First-principles data

With r2SCAN+rVV10 shifted to the HSE06 gap, we obtain for SeBrCl3 (Cc, #9) a refractive index n along [010] at λ = 589 nm of 2.43, a RI at 589 nm (vibration direction 15° from a) of 2.47 and a n (λ = 589 nm, E at 19° to c) of 2.60.

Calculations on TlF (P4/nmm, #129) with r2SCAN+rVV10 shifted to the HSE06 gap yield an ordinary index n_o at 589 nm (E ⊥ c) of 2.25 and a refractive index n_c at 589 nm of 2.20. In experiments on TlF (Pbcm), the refractive index is 2.055 (at 589 nm).

With r2SCAN shifted to the HSE06 gap, we obtain for PbSbO(PO4) (P-1, #2) a n (λ = 589 nm, E at 31° to c) of 2.01, a refractive index at 589 nm for light polarized at 21° to b of 2.04 and a RI at 589 nm (vibration direction 34° from a) of 2.09.

Calculations on C18H18N2O6 (P-1, #2) with r2SCAN+rVV10 shifted to the HSE06 gap yield a RI at 589 nm (vibration direction 27° from a) of 1.53, a refractive index at 589 nm for light polarized at 38° to b of 1.83 and a n (λ = 589 nm, E at 43° to c) of 1.89.

Calculations on K2PbHgI4 (C2/m, #12) with r2SCAN+rVV10 shifted to the HSE06 gap yield a RI at 589 nm (vibration direction 13° from a) of 2.25, a refractive index n along [010] at λ = 589 nm of 2.29 and a n (λ = 589 nm, E at 32° to c) of 2.31.

Calculations on B-type Y2O3 with r2SCAN shifted to the HSE06 gap yield a RI at 589 nm (vibration direction 12° from a) of 1.95, a n (λ = 589 nm, E at 22° to c) of 1.99 and a refractive index n along [010] at λ = 589 nm of 1.99. Experiment gives it a refractive index of 1.97 (B-type, at 589 nm, only one index listed).

With r2SCAN shifted to the HSE06 gap, we obtain for Mg6Pb2Ge (Immm, #71) an a-axis refractive index at 589 nm of 5.23, a refractive index n along [010] at λ = 589 nm of 5.17 and a refractive index n_c at 589 nm of 5.09.

With r2SCAN shifted to the HSE06 gap, we obtain for BaSr3Pu2N6 (C2/m) a refractive index n_c at 589 nm of 2.44, a refractive index n along [010] at λ = 589 nm of 2.67 and a refractive index along a* (λ = 589 nm) of 3.31.

With r2SCAN+U+rVV10 shifted to the HSE06 gap, we obtain for K2Fe2O(C2O4)2Cl2·4H2O (Fdd2, #43) an a-axis refractive index at 589 nm of 1.72, a refractive index n along [010] at λ = 589 nm of 1.73 and a refractive index n_c at 589 nm of 1.66.

With r2SCAN shifted to the HSE06 gap, we obtain for KNO (C2/m, #12) a refractive index n along [010] at λ = 589 nm of 1.48, a n (λ = 589 nm, E at 20° to c) of 1.54 and a RI at 589 nm (vibration direction 34° from a) of 1.99.

Calculations on ZnAlON (Pmc2_1, #26) with r2SCAN shifted to the HSE06 gap yield an a-axis refractive index at 589 nm of 2.02, a refractive index n along [010] at λ = 589 nm of 2.03 and a refractive index n_c at 589 nm of 2.03.

Calculations on LiLaO2 (P2_1/c, #14) with r2SCAN shifted to the HSE06 gap yield a refractive index along c* at a wavelength of 589 nm of 2.00, an a-axis refractive index at 589 nm of 2.01 and a refractive index n along [010] at λ = 589 nm of 2.02.

With r2SCAN+rVV10 shifted to the HSE06 gap, we obtain for LiVCl2F4 (I4/mmm) an ordinary index n_o at 589 nm (E ⊥ c) of 1.94 and a refractive index n_c at 589 nm of 3.45.

With r2SCAN+rVV10 shifted to the HSE06 gap, we obtain for C5H6F6O2 (P1) a refractive index at 589 nm for light polarized at 42° to b of 1.46, a n (λ = 589 nm, E at 47° to c) of 1.48 and an a-axis refractive index at 589 nm of 1.50.

With r2SCAN+U shifted to the HSE06 gap, we obtain for ZrVO4 (C2/m, #12) a RI at 589 nm (vibration direction 9° from a) of 2.04, a refractive index n along [010] at λ = 589 nm of 2.11 and a refractive index (589 nm, nearly ⊥ ab plane) of 2.23.

Calculations on Na2GePoO6 (P-31c, #163) with r2SCAN shifted to the HSE06 gap yield an ordinary index n_o at 589 nm (E ⊥ c) of 2.09 and a refractive index n_c at 589 nm of 1.88.

With r2SCAN shifted to the HSE06 gap, we obtain for Sr2Pa2O5Se2 (I4/mmm) an ordinary index n_o at 589 nm (E ⊥ c) of 2.14 and a refractive index n_c at 589 nm of 2.34.

With r2SCAN+rVV10 shifted to the HSE06 gap, we obtain for KLu5S8 (C2/m, #12) a n (λ = 589 nm, E at 13° to c) of 2.36, a RI at 589 nm (vibration direction 27° from a) of 2.43 and a refractive index n along [010] at λ = 589 nm of 2.47.

Calculations on Hg3Te2IBr (C2/m) with r2SCAN+rVV10 shifted to the HSE06 gap yield a n (λ = 589 nm, E at 4° to c) of 2.97, a refractive index n along [010] at λ = 589 nm of 3.06 and a n (λ = 589 nm, E nearly ⊥ bc) of 3.14.

Calculations on AcTeF (P-6m2, #187) with r2SCAN shifted to the HSE06 gap + spin-orbit coupling yield an ordinary index n_o at 589 nm (E ⊥ c) of 2.56 and a refractive index n_c at 589 nm of 2.75.

Calculations on RbLiPtCl6 (P312, #149) with r2SCAN+rVV10 shifted to the HSE06 gap yield an ordinary index n_o at 589 nm (E ⊥ c) of 1.93 and a refractive index n_c at 589 nm of 1.89.

Calculations on CaUNbO6 (P-31c, #163) with r2SCAN+U shifted to the HSE06 gap yield an ordinary index n_o at 589 nm (E ⊥ c) of 2.19 and a refractive index n_c at 589 nm of 1.93.

With r2SCAN+rVV10 shifted to the HSE06 gap, we obtain for C15H10BrFO2S (P-1, #2) a refractive index at 589 nm for light polarized at 25° to b of 1.63, a RI at 589 nm (vibration direction 42° from a) of 1.96 and a n (λ = 589 nm, E at 26° to c) of 2.29.

With r2SCAN shifted to the HSE06 gap, we obtain for Ba3Sc2O6 (I4/mmm, #139) an ordinary index n_o at 589 nm (E ⊥ c) of 1.97 and a refractive index n_c at 589 nm of 2.03.

With r2SCAN+rVV10 shifted to the HSE06 gap, we obtain for C12H8O2S (P2_1, #4) a n (λ = 589 nm, E at 29° to c) of 1.72, a refractive index n along [010] at λ = 589 nm of 1.84 and a RI at 589 nm (vibration direction 30° from a) of 2.01.

Calculations on Bi2AlS4Br (C2/m, #12) with r2SCAN shifted to the HSE06 gap + spin-orbit coupling yield a n (λ = 589 nm, E at 5° to c) of 3.25, a n (λ = 589 nm, E nearly ⊥ bc) of 3.59 and a refractive index n along [010] at λ = 589 nm of 3.66.

With r2SCAN shifted to the HSE06 gap, we obtain for AgRh(SO4)2 (C2/m, #12) a RI at 589 nm (vibration direction 42° from a) of 1.93, a refractive index n along [010] at λ = 589 nm of 1.96 and a n (λ = 589 nm, E at 39° to c) of 2.07.

Calculations on Ac2NHTe (I-4m2, #119) with r2SCAN shifted to the HSE06 gap + spin-orbit coupling yield an ordinary index n_o at 589 nm (E ⊥ c) of 2.87 and a refractive index n_c at 589 nm of 2.86.

With r2SCAN+U shifted to the HSE06 gap, we obtain for Sr3V2O6 (P-1, #2) a refractive index at 589 nm for light polarized at 37° to b of 2.00, a RI at 589 nm (vibration direction 37° from a) of 2.01 and a RI at 589 nm (vibration direction 54° from a) of 2.36.

With r2SCAN+rVV10 shifted to the HSE06 gap, we obtain for RbInI2 (R-3m, #166) an ordinary index n_o at 589 nm (E ⊥ c) of 2.18 and a refractive index n_c at 589 nm of 2.15.

With r2SCAN shifted to the HSE06 gap, we obtain for Ba3WN4 (Pnma, #62) an a-axis refractive index at 589 nm of 2.51, a refractive index n along [010] at λ = 589 nm of 2.51 and a refractive index n_c at 589 nm of 2.53.

With r2SCAN shifted to the HSE06 gap, we obtain for ordered AgTe0.5S0.5 (P2_1, #4) a n (λ = 589 nm, E at 19° to c) of 3.60, a RI at 589 nm (vibration direction 26° from a) of 3.76 and a refractive index n along [010] at λ = 589 nm of 4.42.